Relaxed structures from a DFT study of C on O's site next to Zr on Ga's site in Ga2O3 (C2/m)

They can include metastable forms and reference structures, such as a clean host or a free molecule. Learned potentials proposed many of the starting structures, and made any amorphous part.

A periodic cell (CGa67O101Zr, charge -1), relaxed in r2SCAN:
170
Lattice="-3.3555 -4.5596 -11.2827 -1.3864 -12.1589 5.6413 -10.8701 6.0794 -5.6413" pbc="T T T"
Ga -13.46 1.554 -15.25
O -13.023 -4.565 -13.492
O -13.031 -1.532 -13.46
O -13.041 1.523 -13.46
Ga -10.223 0.025 -12.952
Ga -10.142 -3.039 -12.937
O -9.229 -1.476 -12.665
O -9.13 -4.552 -12.646
Ga -13.376 -6.084 -12.338
Ga -13.375 -3.055 -12.321
Ga -13.408 0.001 -12.316
C -5.435 -4.502 -11.659
O -11.489 -6.066 -11.64
O -11.496 -3.039 -11.637
O -11.534 0.015 -11.624
O -13.56 -7.575 -10.93
O -13.553 -4.554 -10.926
O -7.516 -2.851 -10.91
O -13.574 -1.517 -10.914
O -7.581 -6.297 -10.845
Ga -5.541 -3.01 -10.361
Ga -11.697 -10.64 -10.24
Ga -11.718 -7.607 -10.23
Ga -11.68 -4.548 -10.238
Ga -11.695 -1.507 -10.223
Ga -11.699 1.527 -10.218
Zr -5.618 -5.951 -10.142
O -9.848 -7.649 -9.869
O -9.786 -4.539 -9.891
O -9.814 -1.492 -9.872
O -9.789 1.525 -9.897
O -3.547 -6.089 -9.833
Ga -8.788 -9.127 -9.616
Ga -8.9 -6.109 -9.59
Ga -8.789 -3.008 -9.616
Ga -8.787 0.007 -9.628
O -12.076 -12.154 -9.085
O -12.098 -9.13 -9.072
O -12.035 -6.069 -9.08
O -12.051 -3.031 -9.072
O -5.86 -1.513 -9.121
O -12.067 0.012 -9.061
O -12.048 3.042 -9.065
O -5.903 -7.766 -8.997
O -6.037 -4.446 -8.868
O -8.35 -12.124 -7.855
O -8.306 -0.005 -7.855
O -8.341 -9.112 -7.841
O -8.344 -6.088 -7.838
O -8.357 -3.035 -7.832
Ga -5.421 -10.664 -7.301
Ga -11.592 -9.106 -7.308
Ga -11.581 -6.071 -7.305
Ga -11.564 -3.031 -7.305
Ga -5.442 -1.527 -7.345
Ga -11.569 0.009 -7.298
Ga -11.568 3.054 -7.289
Ga -5.423 -7.656 -7.244
Ga -5.42 -4.533 -7.163
O -10.521 4.544 -7.066
O -4.411 -12.171 -7.03
O -10.605 -10.623 -7.02
O -4.411 -9.158 -6.977
O -10.595 -7.594 -7.02
O -4.452 -6.096 -7.029
O -10.582 -4.556 -7.018
O -4.422 -3.016 -6.974
O -10.579 -1.51 -7.005
O -10.567 1.522 -7.018
Ga -8.699 -13.639 -6.684
Ga -8.684 -10.624 -6.686
Ga -8.683 -7.6 -6.677
Ga -8.674 -4.56 -6.688
Ga -2.522 -3.023 -6.682
Ga -8.663 -1.519 -6.687
Ga -8.658 1.513 -6.7
O -6.771 -13.558 -6.047
O -6.768 -10.609 -6.012
O -12.91 -9.112 -5.984
O -6.782 -7.601 -5.982
O -12.908 -6.07 -6.011
O -6.77 -1.531 -6.019
O -6.77 1.504 -6.009
O -6.803 -4.571 -5.946
O -8.845 -12.098 -5.287
O -8.839 -9.113 -5.285
O -8.842 -6.089 -5.281
O -2.719 -4.56 -5.269
O -8.829 -3.035 -5.273
O -2.702 -1.514 -5.285
O -8.82 -0.012 -5.284
O -8.816 3.011 -5.289
Ga -6.929 -12.145 -4.623
Ga -6.943 -9.121 -4.599
Ga -13.071 -7.598 -4.58
Ga -6.965 -6.087 -4.571
Ga -6.963 -3.045 -4.571
Ga -6.935 -0.005 -4.605
Ga -6.954 3.04 -4.598
O -5.011 -12.138 -4.277
O -5.029 -9.111 -4.263
O -11.154 -7.61 -4.281
O -5.042 -6.086 -4.273
O -11.143 -4.558 -4.286
O -5.055 -3.073 -4.289
O -11.149 -1.532 -4.262
O -5.03 -0.004 -4.303
O -11.134 1.506 -4.256
O -4.983 -15.175 -4.205
Ga -4.018 -13.652 -3.97
Ga -4.024 -10.623 -3.987
Ga -10.169 -9.124 -3.976
Ga -4.039 -7.595 -3.968
Ga -10.179 -6.086 -3.976
Ga -4.046 -4.571 -3.957
Ga -10.158 -3.048 -3.967
Ga -4.066 -1.546 -4.019
Ga -10.152 -0.018 -3.976
Ga -10.108 3.005 -3.954
O -7.289 -10.639 -3.45
O -7.301 -7.613 -3.432
O -7.319 -4.573 -3.42
O -7.262 -1.512 -3.428
O -7.273 1.514 -3.432
O -3.672 1.636 -2.295
O -3.539 -13.66 -2.197
O -3.559 -10.633 -2.216
O -9.661 -9.138 -2.216
O -3.574 -7.602 -2.198
O -9.654 -6.087 -2.223
O -3.598 -4.588 -2.19
O -9.636 -3.032 -2.213
O -3.659 -1.59 -2.247
Ga -6.828 -10.653 -1.679
Ga -6.836 -7.621 -1.66
Ga -6.849 -4.583 -1.654
Ga -6.778 -1.511 -1.649
O -5.829 -12.166 -1.396
O -5.832 -9.135 -1.395
O -5.85 -6.101 -1.375
O -11.883 -4.54 -1.435
O -5.862 -3.075 -1.371
Ga -3.82 0.056 -1.203
Ga -3.919 -12.152 -1.052
Ga -3.921 -9.126 -1.052
Ga -10.042 -7.605 -1.072
Ga -10.03 -4.562 -1.07
Ga -3.939 -6.098 -1.027
Ga -3.955 -3.067 -1.033
O -2.031 -9.122 -0.361
O -8.173 -7.607 -0.365
O -2.042 -3.127 -0.362
O -2.03 -6.107 -0.349
O -8.174 -4.571 -0.349
O -4.093 -10.636 0.332
O -10.207 -6.082 0.337
O -4.097 -7.617 0.361
O -4.103 -4.624 0.37
Ga -2.191 -10.651 1.046
Ga -2.193 -7.629 1.048
Ga -2.189 -4.619 1.045
O -6.446 -9.086 1.31
O -6.442 -6.078 1.374
Ga -5.464 -10.611 1.587
Ga -5.439 -7.591 1.659
O -2.498 -12.16 2.176
O -2.541 -9.136 2.199
O -2.535 -6.129 2.212
Ga -2.096 -12.143 4
Ga -2.062 -9.137 3.973
